Calculated properties

At the LAK level, substitutional Al_Hf in the TiN(001)-electrode/a-HfO2/TiN(001)-electrode stack (amorphous HfO2, interface 1, 3.2 Å off the electrode outer plane, bonded (1N, 5O), density 8.6×10¹³ cm⁻²) (remark: one site in one model; the defect moves or rebonds away from this site; includes a wider rearrangement of the stack; not checked against measurements) shows a defect formation energy, Fermi level at that of the electrode, fcc Al and hcp Hf references of 0.65 eV.